an O vacancy with added 2 H near the interface of amorphous Al2O3 on amorphous SiO2 (2.1 Å into the amorphous Al2O3 from interface 1) was studied in TASK (remark: one site in one model; the same calculation in HSE06 missed its lab check), where its thermodynamic transition level ε(+2/0) relative to the valence band maximum of amorphous Al₂O₃ equals 2.52 eV.